| compound | space group | system | method | result |
|---|---|---|---|---|
| face-centered cubic titanium | - | - | WC | N(E) within ~0.2 eV of E$_{F}$ 1.652 states/eV per atom; avg. Fermi velocity v$_{F}$ 3.561 10⁵ m/s |
| Al$_{2}$PN | P-4m2 | - | DFT-PBEsol | atomic volume 14.8 Å^3/atom |
| alpha-germanium monotelluride | R3m | (11-20) surface, film thickness 4.2 Å | PET-MAD-S 1.6 (machine-learned potential) | surface energy per unit area 0.22 J m-2 |
| NiAs-type magnesium telluride | P6$_{3}$/mmc | (10-10) surface, film thickness 7.2 Å | DFT-PBEsol | electron affinity χ 4.08 eV |